U4As3 (space group #220); DFT (PBE); net magnetic moment μ 1.5 μB per atom
CaMgP2Se6 (space group #146); r2SCAN+rVV10; net magnetic moment μ 0.0 μB per atom
KAgS (space group P4/nmm); r2SCAN+rVV10; net magnetic moment μ 0.0 μB per atom
Ca3Cu2O4I2 (space group #139); r2SCAN+rVV10; net magnetic moment μ 0.0 μB per atom